Calculated properties

Ba2MnAs2 (space group Ibam)
functional: r²SCAN+rVV10
Ba-projected mean phonon frequency: 81 1/cm
Mn-projected mean phonon frequency: 166 1/cm
As-projected mean phonon frequency: 129 1/cm